* Σ59 (553) symmetric [1-10] tilt boundary in fcc gold: RPBE (remark: the same calculation in r2SCAN missed its lab check) grain boundary formation energy 0.278 J m⁻²
* the Σ17 (410)[001] symmetric tilt grain boundary in CsCl-type NiAl: RPBE (remark: not checked against measurements) grain boundary formation energy 1.007 J m⁻²